Calculated properties

HISS run on BaAgSi in P63/mmc, (11-20) surface, 6.6 Å film finished: computed band gap = 0.0 eV
rVV10 run on ZrPtSe2Te2 in P3m1 finished: density of states within about 0.4 eV of the Fermi level = 0.274 states/eV per atom